DFT (r2SCAN) gives a missing oxygen atom near the interface of o-HfO2(100) on a-SiO2 (5.7 Å deep in the a-SiO2 layer measured from interface 1, bonded to 2 Si) (remark: one site in one model; a metastable level in HSE06; includes a wider rearrangement of the stack; not converged with the cell's size; the same calculation in HSE06 missed its lab check) a transition level above valence band of orthorhombic HfO2 (0/-1) of 4.66 eV and a transition level above valence band of orthorhombic HfO2 (-1/-2) of 4.19 eV.